DFT results

When gallium monobromide (GaBr) (space group Cmcm) is calculated with AFQMC on cohesion (with the RPA's size correction), the cohesive energy by AFQMC is 2.73 eV per atom and the share of the cohesive energy that comes from correlation is 47 %.
When CoNiKSe2 (space group I-4m2) is calculated with r2SCAN, the density is 5.03 g/cm³ and the states at Fermi level is 0.41 per eV per atom.